First-principles data

Q: What does DFT-r2SCAN give for an O atom (bonded to 2 In and 1 Ga; 2.94 Å from the defect) at an O vacancy holding one H (charge -1; as H on metal; the missing O was bonded to 3 In and 1 Zn; nearest metals In at 2.0 Å, Zn at 2.4 Å, In at 2.4 Å, In at 2.5 Å and Zn at 2.9 Å) in a-In–Ga–Zn–O with cation ratio In:Ga:Zn = 2:1:3 (remark: not checked against measurements; a learned potential made the glass; metals trap two of the electrons, and in HSE06 such forms are almost never as stable as charge +1; includes a lasting rearrangement of the glass; without the cell's charged background, about 0.2 eV higher per unit of positive charge; with the core hole its sign may differ)?
A: The O 1s BE shift (initial state only) vs. mean O BE of the defect-free film is -0.21 eV and the O 1s BE shift (initial state only, same atom, defective minus pristine) is -0.27 eV.

Q: What does transition-state theory on r2SCAN+rVV10 give for the reaction O-SiH(NMe2)2* + H2O → O-Si(NMe2)2(OH)* + H2 (co-reactant's ligand exchange; following O-H* + SiH(NMe2)3 → O-SiH(NMe2)2* + HNMe2; the grafted Si is bonded to one O of the surface) on SiO₂(101) (α-cristobalite, 4.9 single silanols/nm²) (in-plane supercell area of 1.63 nm²) (remark: this method missed its lab check on barriers; a higher saddle may lie on the way)?
A: The log10 k for the surface reaction of the adsorbed reactant (k in s⁻¹, 300 °C) is -0.9 and the log10 k for the surface reaction of the adsorbed reactant (k in s⁻¹, 400 °C) is 0.9.

Q: What does DFT-PBEsol give for the band of the O-H stretch of hydrogen-bonded OH bonded to two Al and Hf (2 modes per cell) at the reacting site before the step O-H* + O-Hf(OH)3* → (O)2Hf(OH)2* + H2O (earlier: HfCl4 binds at O-H and loses Cl as HCl, then H2O replaces the grafted group's Cl with OH, releasing HCl (three times)) on surface-hydroxylated α-Al₂O₃(0001) with bridge-bonded OH at an areal density of 15.3 nm⁻² (in-plane cell area of 1.4 nm²) (remark: such values missed their lab check in r2SCAN+rVV10)?
A: The intensity-weighted mean harmonic frequency is 3236 1/cm.

Task: estimate the RPBE//r2SCAN+rVV10 result for the etch step (*Si)SiBr3 + Br(g) → *Si• + SiBr4(g) (Br• breaking the last Si-Si back bond; once the site has reacted with 2 HBr) on (2×1) Si(100) with H on every dimer atom, one each (surface area of 1.18 nm² per cell) (remark: r2SCAN+rVV10 missed its lab check on barriers; a barrierless path may exist; semilocal DFT tends to lower or remove radicals' barriers; the path was followed in a higher electronic state; without the halogen atom's spin-orbit coupling).
Answer: relative energy of the transition state, with the separated reactants as zero 0.48 eV

Task: estimate the DD-PBE0 on HSE06 geometries result for N on the O site next to an Y vacancy (N_{O}–V_{Y}) in cubic Y₂O₃ (charge -1, spin 1/2, on the Y site with 6 O at a mean 2.28 Å, about C1 symmetry, nucleus: O with 4 Y at 2.26 to 2.34 Å, 2.89 Å from the atom with the most spin) (remark: this charge is never the stable one).
Answer: a_iso(¹⁷O) -6.84 MHz, ¹⁷O anisotropic hfi parameter (A∥ − a)/2 -3.57 MHz, ¹⁷O quadrupole coupling constant -0.97 MHz and spin-up minus spin-down electron count in the atom's Voronoi cell 0.022 electrons

Q: What does r2SCAN on r2SCAN+rVV10 geometries give for an isolated slab with 8 metal-atom layers built from bulk ferroelectric Pca21 ZrO₂ in the (101) orientation (polar axis [001], coverage of 4 H₂O per 37 Å² on each face, with 1 H⁺ per 37 Å² shifted from the positive face to the negative face) (remark: not checked against measurements; some molecules are loosely bound and turn easily; sensitive to the arrangement of H)?
A: The ΔE_vac (P+ surface minus P− surface) is 1.16 eV.

Q: What does r2SCAN-D4//ωB97X-D3(BJ) give for the gas-phase dissociative ionization e⁻ + IrCp(vtms)(CO) → IrCp(vtms)⁺ + CO + 2 e⁻ (vtms: vinyltrimethylsilane) (remark: not checked against measurements)?
A: The 0 K thermochemical limit for the reaction is 8.72 eV.

Q: What does RPBE//r2SCAN+rVV10 give for a neutral N atom on C's site in clean diamond(001)-2×1 (A = 1.01 nm² per surface cell) (remark: r2SCAN+rVV10 missed its lab check; a carrier lies partly on the slab's underside; includes a rearrangement of the surface; its electronic state is in doubt; the reference's carrier lies at the surface, so it depends on that one's depth)?
A: The segregation energy from layer 9 to the surface layer, negative if favorable is -3.48 eV, the ΔE(9→2), negative when favorable is -1.17 eV, the segregation energy to the 3rd atomic layer from the 9th, between the dimer rows (negative = energetically favored) is -0.52 eV, the energy of the atom in the fourth layer between the dimer rows relative to the ninth layer is -0.53 eV, the energy of the atom in the fourth layer under a dimer row relative to the ninth layer is -1.01 eV and the E(layer 6) − E(layer 9) is -0.35 eV.

Task: estimate the DD-r2SCAN result for Cl on C's site next to vanadium (V, which isn't a vacancy) on Si's site in 4H-SiC (P63mc) (on the quasi-cubic site of C and the quasi-cubic site of Si, net spin 3 μB at charge +1 and 2 μB at charge 0) (remark: the spin is unsure; from an extrapolated curve; such barriers missed their lab check, and real ones can be far lower).
Answer: classical electron trapping barrier from configuration-coordinate potential energy curves, defect charge +1 before capture 0.12 eV and classical barrier for hole capture at charge state 0 (configuration-coordinate diagram) 2.46 eV

Q: What does rev-vdW-DF2//r2SCAN+rVV10 give for the reaction H2S(g) → S(surface) + H2(g) on S-covered Nb(110) at a coverage of 13.0 S atoms/nm², starting from the clean surface (surface area of 0.92 nm² per cell) (remark: r2SCAN+rVV10 missed its lab check; a rebuilt layer, which a real surface needn't reach)?
A: The integral reaction energy at this coverage, averaged from zero coverage is -2.52 eV.

Task: estimate the r2SCAN ΔSCF on r2SCAN+rVV10 geometries result for a surface Hf atom (bonded to 6 O, and to O of the adsorbate; 1.9 Å below the adsorbate-free surface's top heavy atom; one of 2 alike) beside intact adsorbed 2,2,6,6-tetramethyl-3,5-heptanedione (enol) on hydroxylated (1̄11) face of monoclinic-phase HfO₂ bearing 2.3 terminal and 2.3 bridging OH groups per square nanometer (adsorbed at a surface density of 0.57 × 10¹⁴ per cm²) (remark: its lab check passed, but had no case like this; at best metastable, as a reacted form is lower; less sure for a transition metal in a compound).
Answer: Hf 4f7/2 binding energy shift relative to the substrate peak 0.14 eV, initial-state contribution to the Hf 4f7/2 core-level shift relative to the substrate peak 0.12 eV and final-state contribution to the Hf 4f7/2 core-level shift relative to the substrate peak 0.02 eV

Q: What does rev-vdW-DF2 give for H(ads) on Rh(211) with 1.7 C5H4Et(ads) per nm² already present (in-plane cell area 1.78 nm²)?
A: The Bader charge on the adsorbate (net) is -0.16 e, the work function shift upon adsorption is -0.01 eV and the maximum harmonic vibrational wavenumber of the adsorbate is 1293 1/cm.

Q: What does DFT-r2SCAN give for a Zn atom (bonded to 4 O; 3.92 Å from the defect) at an O vacancy with one H 2.3 Å away (charge +1; as H on metal; the missing O was bonded to 1 In, 1 Ga and 2 Zn; the metals nearest to the vacant site are Ga at 2.0 Å, Zn at 2.2 Å, Zn at 2.4 Å, In at 3.0 Å and Ga at 3.1 Å) in amorphous InGaZnO4 (remark: not checked against measurements; a learned potential made the glass; without the cell's charged background, about 0.2 eV higher per unit of positive charge; with the core hole its sign may differ)?
A: The Zn 1s BE shift (initial state only) vs. mean Zn BE of the defect-free film is -0.02 eV and the Zn 1s BE shift (initial state only, same atom, defective minus pristine) is -0.07 eV.

Q: What does optB88-vdW//rev-vdW-DF2 give for NH₂N(a) → NH₂(a) + N(a) on the Ir(100) facet (remark: the same calculation in rev-vdW-DF2 missed its lab check)?
A: The reaction barrier measured from the adsorbed reactant is 0.53 eV.

Q: What does DFT-r2SCAN give for an O atom (bonded to 2 In and 1 Ga; 2.67 Å from the defect) at an O vacancy with one H 2.9 Å away (charge -1; as H on metal; the missing O was bonded to 2 In, 1 Ga and 1 Zn; the metals nearest to the vacant site are Ga at 1.4 Å, In at 2.0 Å, In at 2.2 Å, Zn at 2.4 Å and Ga at 3.2 Å) in a-In–Ga–Zn–O with cation ratio In:Ga:Zn = 3:1:1 (remark: such values missed their lab check; a learned potential made the glass; the structure isn't a minimum in HSE06; it may ionize in a larger cell; metals trap two of the electrons, and in HSE06 such forms are almost never as stable as charge +1)?
A: The ¹⁷O quadrupolar coupling constant C_Q is 2.63 MHz and the electric field gradient asymmetry parameter is 0.78.

Q: What does LAK with a full core hole on r2SCAN geometries give for an O atom (of a hydroxyl; neighbours Ga at 1.85 Å (which has 4 O), In at 2.12 Å (6 O); H at 1.019 Å; 1.02 Å from the defect) at interstitial H (charge +1; as a hydroxyl; nearest metals Ga at 2.4 Å, Ga at 2.5 Å, In at 2.5 Å, Ga at 2.7 Å and Ga at 3.3 Å) in amorphous In-Ga oxide (In:Ga = 1:5) (remark: such values missed their lab check; a learned potential made the glass)?
A: The oxygen K-edge absorption threshold shift ΔE relative to the same atom in the absence of the defect is 1.45 eV and the change in oxygen K-edge X-ray absorption centroid energy from that of the same atom without the defect is 1.31 eV.

Task: estimate the harmonic transition-state theory on r2SCAN+rVV10//rev-vdW-DF2 result for the reaction AlI3* → AlI2* + I* on Al-terminated θ-CuAl2(001) precovered with 3.8 (Cp) per nm² (in-plane cell area 1.83 nm²) (remark: the same calculation in rev-vdW-DF2 missed its lab check on clean surfaces' barriers; the surface itself rearranges; the search may have missed a lower arrangement of the layer; no saddle, and the path may rise further; may be too fast, as any rise to the separated fragments isn't counted).
Answer: log10 of the forward rate constant in s⁻¹ at 200 °C -8.7, log10 of the forward rate constant in s⁻¹ at 300 °C -5.1 and log10 of the forward rate constant in s⁻¹ at 400 °C -2.5

Task: estimate the r2SCAN+rVV10 result for fluorinated anatase TiO2(101), with 5.2 terminal F and 5.2 bridging F per nm², after adsorbing 6.9 HF per nm² (1.16 nm² cell) (remark: a rebuilt layer, which a real surface needn't reach).
Answer: q_Ti from Bader analysis before modification, averaged over surface Ti that will bond to 1 added F 2.38 e, final-state mean Bader charge of surface titanium bonded to 1 added F 2.40 e, ⟨d⟩ before modification (intact back bonds to F and O, surface Ti receiving 1 added F) 1.944 Å and avg. length of intact Ti–F/Ti–O back bonds, after modification, surface Ti with 1 added F 1.921 Å

Task: estimate the DD-PBE0 on HSE06 geometries result for Cr on the Si site (Cr_{Si}) in sinoite (Si₂N₂O) (q = -2, S = 2, approximate C1 symmetry).
Answer: total spin population on the Cr atoms 3.63 electrons, total spin population on the N atoms 0.18 electrons, total spin population on the O atoms 0.10 electrons and total spin population on the Si atoms 0.09 electrons

Task: estimate the DFT-PBEsol result for La/Sc co-doped BaTiO₃ perovskite (2 La replacing Ba and 2 Sc replacing Ti per 8 f.u.) (SG Cm, 1 SQS, stress = 0, pseudocubic a ≤ b ≤ c) (remark: the same calculation in r2SCAN+rVV10 missed its lab check; the cell is polar, so this may be a frozen ferroelectric's response).
Answer: soft phonon frequency for polarization along a 82 1/cm, soft-mode wavenumber along b 82 1/cm, polar soft-mode frequency ω_SM along c 64 1/cm, soft-mode fraction of the ionic dielectric tensor component ε_ion,aa 0.11, proportion of the ionic dielectric response along b arising from the soft phonon 0.11 and fractional soft-mode contribution to ε_ion along c 0.29

Task: estimate the DFT-HSE06 result for near-interfacial O_i defect in an a-HfO₂/a-InGaZn₄O₇ stack (1.6 Å into the amorphous HfO2 from interface 2, bonded to 1 O at charge +2, bonded to 1 Hf + 1 In + 2 Zn at charge -2, Fermi level at the VBM of amorphous InGaZn4O7, against O2 molecules) (remark: one site in one model; the defect moves or rebonds away from this site; its depth differs with its charge; not checked against measurements).
Answer: ΔE_f, charge state -1 2.87 eV and ΔE_f, charge state -2 4.86 eV

Task: estimate the r2SCAN+rVV10 result for a near-interface W vacancy in the amorphous HfO₂/monolayer WSe₂ stack (3.2 Å into the monolayer WSe2 from interface 1, at a site bonded to 6 Se, Fermi level at the VBM of monolayer WSe2, against bcc W) (remark: one site in one model; the defect moves or rebonds away from this site; not converged with the cell's size; not checked against measurements).
Answer: ΔE_f, charge state +3 4.82 eV

Task: estimate the harmonic transition-state theory on optB88-vdW//rev-vdW-DF2 result for the reaction Ru(acac)2(CO)2* → Ru(acac)(CO)2* + acac* on Al/Ru-terminated RuAl(110) (acac: acetylacetonate) (remark: the same calculation in rev-vdW-DF2 missed its lab check on barriers; DFT didn't follow the whole path).
Answer: log10 of the forward rate constant in s⁻¹ at 200 °C 5.3, log10 of the forward rate constant in s⁻¹ at 300 °C 6.7, log10 of the forward rate constant in s⁻¹ at 400 °C 7.7, lg(k_rev/s⁻¹) at 300 °C, site-normalised, unit coverages -6.8 and log10 γ at 300 °C, γ = reaction probability per gas-surface collision 0.0

Q: What does DFT-r2SCAN give for the O atom (of those within 4 Å) whose 1s level changes most at interstitial H (charge -1) in amorphous indium zinc oxide with an atomic In:Zn ratio of 1:5 (remark: such values missed their lab check; a learned potential made the glass; some sites aren't minima in HSE06; some sites include a lasting rearrangement of the glass; most sites probably have a lower form)?
A: The mean magnitude of the ¹⁷O quadrupolar coupling constant C_Q over 24 sites is 2.67 MHz, the smallest magnitude of C_Q = e²qQ/h for ¹⁷O among 24 sites is 1.42 MHz, the unsigned ¹⁷O QCC (C_Q), max. over 24 sites is 5.50 MHz, the site-to-site variation in the absolute ¹⁷O quadrupole coupling constant C_Q (1σ, 24 sites) is 0.98 MHz, the absolute value of C_Q(¹⁷O), averaged over the 3 sites with 1 In + 2 Zn coordination is 2.87 MHz and the absolute value of C_Q(¹⁷O), averaged over the 8 sites with 1 In + 3 Zn coordination is 2.60 MHz.